disordered RuO2 layer on Ru(0001), with 3.8 OH per nm² (a model of ruthenium's native oxide), reaction O-H* + Ru(tmm)(CO)3 → O-Ru(CO)3(tmm·H)* (Ru(tmm)(CO)3 = tricarbonyl(trimethylenemethane)ruthenium) at a full inhibitor layer of pyridine (bound by pyridine → pyridine*; 1.9 per nm²), 1.57 nm² cell; optB88-vdW//r²SCAN+rVV10 (remark: not checked against measurements; its electronic state is in doubt; one patch of a glass that a learned potential made; the reference layer relaxed to a lower form); transition-state energy (relative to the separated reactants) 0.31 eV; activation barrier (from the adsorbed state) 1.51 eV; shift of the transition-state energy by the inhibitor (inhibited less uninhibited surface, each at its best site) 0.50 eV; reaction energy (from the separated reactants to the adsorbed products) -0.87 eV
amorphous HfO₂ with 6.7 OH per 100 Å² of surface, reaction [C4H9S]* + Y(MeCp)3 → MeCp* + [C4H9S]Y(MeCp)2 (Y(MeCp)3 = tris(methylcyclopentadienyl)yttrium) at a full inhibitor layer of butanethiol (bound by BuSH + OH* → C4H9S* + H2O; 3.3 per nm²), simulation cell cross-section 1.19 nm²; r²SCAN+rVV10 (remark: not checked against measurements; from a constrained structure, not a true saddle; one patch of a glass that a learned potential made); transition-state energy (relative to the separated reactants) 0.36 eV
pristine Ru(0001), reaction Al(iBu)3 → Al(iBu)2* + iBu* (Al(iBu)3 = triisobutylaluminium) at a full inhibitor layer of aniline (bound by aniline → C6H6N* + ½ H2; 1.9 per nm²), less one molecule per cell,, simulation cell cross-section 1.57 nm²; optB88-vdW//r²SCAN+rVV10 (remark: not checked against measurements; from a constrained structure, not a true saddle); transition-state energy (relative to the separated reactants) -2.21 eV
pristine Cu(111), reaction Ru(tmm)(CO)3 → Ru(CO)3* + tmm* (Ru(tmm)(CO)3 = tricarbonyl(trimethylenemethane)ruthenium) at a full inhibitor layer of butyltrihydroxysilane (bound by Si(nBu)(OH)3 → SiC4H11O3* + ½ H2; 5.4 per nm²), less one molecule per cell,, simulation cell cross-section 1.48 nm²; r²SCAN+rVV10 (remark: not checked against measurements; a lower path may exist; a surface atom is drawn up, over an unknown barrier; from a constrained structure, not a true saddle; its electronic state is in doubt; the inhibitors move aside, over an unknown barrier; the reference layer relaxed to a lower form); transition-state energy (relative to the separated reactants) 3.75 eV; activation barrier (from the adsorbed state) 4.17 eV; shift of the transition-state energy by the inhibitor (inhibited less uninhibited surface, each at its best site) 4.28 eV
pristine W(110), reaction MoO2Cl2 → MoOCl2* + O* at a full inhibitor layer of butanethiol (bound by BuSH → C4H9S* + ½ H2; 6.1 per nm²), less one molecule per cell,, simulation cell cross-section 1.48 nm²; rev-vdW-DF2//r²SCAN+rVV10 (remark: not checked against measurements; the reference layer relaxed to a lower form; the top may be a constrained point on the way into the layer); transition-state energy (relative to the separated reactants) -0.52 eV; shift of the transition-state energy by the inhibitor (inhibited less uninhibited surface, each at its best site) 3.85 eV
TiN (100), bare, reaction [C5H9O2]* + Mo(CO)6 → [C5H9O2]Mo(CO)5* + CO at a full inhibitor layer of pivalic acid (bound by tBuCOOH → C5H9O2* + ½ H2; 3.9 per nm²), less one molecule per cell,, simulation cell cross-section 1.78 nm²; r²SCAN+rVV10 (remark: not checked against measurements; from a constrained structure, not a true saddle); transition-state energy (relative to the separated reactants) 4.08 eV
Si(100)-(2×1) with one Si–NH₂ and one Si–H per dimer and all Si–NH₂ sites along the same edge of the row, reaction [C4H9S]* + Ru(tmm)(CO)3 → [C4H9S]Ru(tmm)(CO)2* + CO (Ru(tmm)(CO)3 = tricarbonyl(trimethylenemethane)ruthenium) at a full inhibitor layer of butanethiol (bound by BuSH + NH2* → C4H9S* + NH3; 3.4 per nm²), simulation cell cross-section 1.18 nm²; r²SCAN+rVV10 (remark: not checked against measurements; a spectator ligand has slipped on or left its metal; an unconfirmed saddle); transition-state energy (relative to the separated reactants) 1.70 eV; activation barrier (from the adsorbed state) 2.17 eV
pristine Mo(110), reaction MoCl5 → MoCl4* + Cl* at a full inhibitor layer of CF3C2H4SH (bound by CF3C2H4SH → C3H4SF3* + ½ H2; 5.9 per nm²), simulation cell cross-section 1.54 nm²; optB88-vdW//r²SCAN+rVV10 (remark: not checked against measurements; the top may be a constrained point on the way into the layer); transition-state energy (relative to the separated reactants) 5.15 eV
amorphous SiO2 with 4.1 OH per nm², reaction O-H* + Mo(MeCp)(CO)2(NO) → O-Mo(CO)2(NO)* + MeCpH (Mo(MeCp)(CO)2(NO) = dicarbonyl(methylcyclopentadienyl)(nitrosyl)molybdenum) at a full inhibitor layer of acetic acid (bound by AcOH + OH* → C2H3O2* + H2O; 3.4 per nm²), less one molecule per cell,, 1.45 nm² cell; HSE06-D3(BJ)//r²SCAN+rVV10 (remark: not checked against measurements; a higher saddle may lie on the way; an unconfirmed saddle; one patch of a glass that a learned potential made; the slab has a lower form); transition-state energy (relative to the separated reactants) 0.86 eV; activation barrier (from the adsorbed state) 1.64 eV; shift of the transition-state energy by the inhibitor (inhibited less uninhibited surface, each at its best site) 0.32 eV
wurtzite CoO(0001) with 5.7 bridging OH per nm² (a model of native cobalt oxide), reaction Ru(tmm)(CO)3 → C7H5O3Ru* + H* (by C-H scission, and then H2O leaves to the gas; Ru(tmm)(CO)3 = tricarbonyl(trimethylenemethane)ruthenium) at a full inhibitor layer of aniline (bound by aniline + OH* → C6H6N* + H2O; 3.6 per nm²), simulation cell cross-section 1.40 nm²; HSE06-D3(BJ)//r²SCAN+rVV10 (remark: not checked against measurements; from a constrained structure, not a true saddle); transition-state energy (relative to the separated reactants) 1.42 eV; activation barrier (from the adsorbed state) 2.10 eV; shift of the transition-state energy by the inhibitor (inhibited less uninhibited surface, each at its best site) 1.15 eV
amorphous Si₃N₄ film surface with NH₂ and NH site densities of 4.3 and 4.3 nm⁻², respectively, reaction Ru(tmm)(CO)3 → Ru(tmm)(CO)2* + CO (Ru(tmm)(CO)3 = tricarbonyl(trimethylenemethane)ruthenium) at a full inhibitor layer of pinacolborane (bound by HBpin + H* → BC6H12O2* + H2; 1.7 per nm²), simulation cell cross-section 1.16 nm²; rev-vdW-DF2//r²SCAN+rVV10 (remark: not checked against measurements; from a constrained structure, not a true saddle; its edge-sharing tetrahedra may be unusually reactive; one patch of a glass that a learned potential made; the constraint may raise the top; the slab has a lower form); transition-state energy (relative to the separated reactants) 2.68 eV; activation barrier (from the adsorbed state) 3.15 eV; shift of the transition-state energy by the inhibitor (inhibited less uninhibited surface, each at its best site) 1.69 eV
amorphous Al2O3 with 7.2 OH per nm², reaction Mo(CO)6 → Mo(CO)5* + CO at a full inhibitor layer of trimethoxy(phenyl)silane (bound by SiPh(OMe)3 + H* → SiC8H11O2* + CH4O; 1.8 per nm²), less one molecule per cell,, 1.11 nm² cell; r²SCAN+rVV10 (remark: not checked against measurements; one patch of a glass that a learned potential made; the slab has a lower form); transition-state energy (relative to the separated reactants) 0.36 eV; activation barrier (from the adsorbed state) 1.15 eV; reaction energy (from the separated reactants to the adsorbed products) -0.18 eV; reaction energy (from the separated reactants to the separated products) -0.11 eV
clean c-TaN(100), distorted, reaction MoO2Cl2 → MoO2Cl* + Cl* at a full inhibitor layer of (dimethylamino)trimethylsilane (bound by SiMe3(NMe2) → SiC5H14N* + ½ H2; 1.9 per nm²), simulation cell cross-section 1.54 nm²; optB88-vdW//r²SCAN+rVV10 (remark: not checked against measurements; an unconfirmed saddle; its electronic state is in doubt; the ideal slab's distortion is peculiar to this cell); transition-state energy (relative to the separated reactants) -5.28 eV; shift of the transition-state energy by the inhibitor (inhibited less uninhibited surface, each at its best site) -0.21 eV
pristine Rh(111), reaction [C6H6N]* + Ru(tmm)(CO)3 → [C6H6N]Ru(tmm)(CO)2* + CO (Ru(tmm)(CO)3 = tricarbonyl(trimethylenemethane)ruthenium) at a full inhibitor layer of aniline (bound by aniline → C6H6N* + ½ H2; 3.0 per nm²), less one molecule per cell,, simulation cell cross-section 0.99 nm²; rev-vdW-DF2//r²SCAN+rVV10 (remark: not checked against measurements; from a constrained structure, not a true saddle; its electronic state is in doubt; r2SCAN+rVV10's magnetism here may be an artefact); transition-state energy (relative to the separated reactants) -0.15 eV; activation barrier (from the adsorbed state) 0.50 eV